Computed values

Calculations on MgAlCrS<sub>4</sub> (Imma, No. 74) with r2SCAN+rVV10 yield a calculated E<sub>gap</sub> of 2.10 eV. With HSE06 hybrid DFT, we obtain for Zn<sub>5</sub>In<sub>2</sub>Te<sub>8</sub> (I-4m2, No. 119) a calculated E<sub>gap</sub> of 1.48 eV. With HSE06 hybrid DFT, we obtain for LuCuO2 (R-3m) a calculated E<sub>gap</sub> of 3.91 eV. Calculations on Hg5Te4Se (R3m) with HSE06 hybrid DFT yield a calculated E<sub>gap</sub> of 0.00 eV.